Within LDA, Mg2NiTe3 (P6322) (remark: not the ground state; doubtful: it includes the strain energy of another functional's geometry) is found to have an energy of mixing from MgTe and NiTe in the P63/mmc structure of 210.9 meV/atom.